Y₂MgNi₄Sn₃ in P4̄m2
functional: DFT-r2SCAN
resistivity–mean free path product along the worst axis: 22.5 ×10⁻¹⁶ Ω m²

Ni3RhAs8 in P2/m
functional: DFT-r2SCAN
resistivity–mean free path product along the worst axis: 43.7 ×10⁻¹⁶ Ω m²

La₂NiRh₂ in Cmce
functional: DFT-r2SCAN
resistivity–mean free path product along the worst axis: 33.2 ×10⁻¹⁶ Ω m²

Y₂ScIn₂ in Immm
functional: DFT-r2SCAN
resistivity–mean free path product along the worst axis: 47.9 ×10⁻¹⁶ Ω m²
spin polarisation of the current: 37 %